## Rh2Ge, (100) film, about 11 Å thick, with Au for the outermost Rh
PBEsol results
density of states within about 0.2 eV of the Fermi energy: 0.732 states/eV per atom

## ScAg8Zn4 (C2/m), neutral Zn on the Ag site (14-fold site), supercell size: 26 atoms
WC results
density of states within about 0.4 eV of the Fermi energy: 0.439 states/eV per atom

## HfPtAl (P-62c), Zr atom occupying a Hf lattice site, on 1 of 12 sublattice sites
HSE06 results
ΔE_sub: -0.1 eV

## Co3Ga2Al2 (R-3m)
r2SCAN results
density of states within about 0.2 eV of the Fermi energy: 0.691 states/eV per atom
arithmetic mean of the Voigt and Reuss shear moduli: 75.96 GPa
Hill-averaged Young's modulus: 197.1 GPa
elastic constant C11: 300.0 GPa
elastic constant C12: 106.9 GPa
elastic constant C13: 83.93 GPa